Computed values

Y2Si2O7 (P43212) by HSE06 → calculated band gap 7.0 eV
(110)-oriented ordered YAs0.2Sb0.8 surface (I4/mmm), 12.1-Å-thick slab by r2SCAN+rVV10 → specific surface energy 0.7 J m⁻²